DFT results

## V2CAl (R-3m)
r²SCAN+SOC results
DOS near E_F (about ±0.2 eV): 0.868 states/eV per atom
average Fermi velocity: 2.462 10⁵ m/s

## Li2MnSnSe4 (lithium manganese tin selenide) (I-4), (001) biaxial strain, ε_∥ = +3%, ε_⊥ = 0
HSE06 results
mean distance to the closest neighbouring atom: 2.583 Å
min. Mn–1NN distance: 2.589 Å
longest center-to-vertex distance in the Mn coordination polyhedron: 2.589 Å

## Ge3C (P-3m1)
PET-OMAD-S (machine-learned potential) results
heat of formation: 0.52 eV/atom

## GeSb3 (R-3m)
LDA results
theoretical band-gap energy: 0.00 eV